Task: estimate the HSE06 on r2SCAN geometries result for an In atom (bonded to 5 O; 3.65 Å from the defect) at interstitial H (charge +1; as a hydroxyl; nearest metals In at 2.6 Å, Ga at 2.7 Å, Zn at 2.7 Å, Zn at 2.8 Å and Ga at 3.0 Å) in a-InGaZnO4 (remark: such values missed their lab check, which had only other elements; a learned potential made the glass; the sign means little, as η is near 1).
Answer: ¹¹⁵In C_Q 150 MHz